First-principles data

Crystal & System & Method & Remark & Result \\
\hline
a-HfO$_{2}$ with an OH site density of 6.7 sites/nm² & reaction [C2H4S2]H* + Hf(NMe2)4 → [C2H4S2]Hf(NMe2)3* + HNMe2 (Hf(NMe2)4 = tetrakis(dimethylamido)hafnium) at a full inhibitor layer of 1,2-ethanedithiol (bound by ethanedithiol + OH* → C2H5S2* + H2O; 3.3 per nm²), supercell area of 1.19 nm² & r2SCAN+rVV10 & not checked against measurements; one patch of a glass that a learned potential made & E$_{TS}$ − E(separated reactants) -0.59 eV; activation barrier from the adsorbed state 0.26 eV; reaction energy from the separated reactants to the adsorbed products -1.71 eV; reaction energy between isolated reactants and isolated products -0.90 eV \\
a-SiO$_{2}$ with an OH site density of 4.1 sites/nm² & reaction Mo(MeCp)(CO)2(NO) → Mo(MeCp)(CO)(NO)* + CO (Mo(MeCp)(CO)2(NO) = dicarbonyl(methylcyclopentadienyl)(nitrosyl)molybdenum) at a full inhibitor layer of bis(dimethylamino)dimethylsilane (bound by SiMe2(NMe2)2 + H* → SiC4H12N* + C2H7N; 2.1 per nm²), less one molecule per cell,, surface cell area 1.45 nm², p = 10 Pa & transition-state theory on ωB97M-V//r2SCAN+rVV10 & not checked against measurements; one patch of a glass that a learned potential made; the reference layer relaxed to a lower form; the slab has a lower form; with estimated vibrations & log10(k/s⁻¹) from the adsorbed state at 250 °C -4.9 \\
bare TiN(100) & reaction Si2Cl6 → Si(SiCl3)Cl2* + Cl* at a full inhibitor layer of butanethiol (bound by BuSH → C4H9S* + ½ H2; 5.6 per nm²), 1.78 nm² cell, gas at 10 Pa & transition-state theory on rev-vdW-DF2//r2SCAN+rVV10 & not checked against measurements; from a constrained structure, not a true saddle; the final products' energy is unknown; the reference layer relaxed to a lower form; with estimated vibrations & log10(r$_{net}$ / s⁻¹) per site at 250 °C, competing reactions neglected -35.5; log10(r$_{net}$ / s⁻¹) per site at 400 °C, competing reactions neglected -27.9; log10(r$_{net}$ / s⁻¹) per site at 550 °C, competing reactions neglected -23.0 \\
clean W(110) surface & HfCl4 adsorbed on a full inhibitor layer of (3-aminopropyl)triethoxysilane (bound by APTES → SiC7H18NO2* + C2H5O*; 1.3 per nm²), supercell area of 1.48 nm² & r2SCAN+rVV10 & the adsorbed precursor has a lower state, perhaps behind a barrier; the reference layer relaxed to a lower form & minimum interatomic distance between Hf of the adsorbed molecule and H of the inhibitor layer 3.09 Å; precursor Hf height above the top non-hydrogen atom of the undisturbed layer 1.4 Å; Bader charge of the adsorbate -0.15 e \\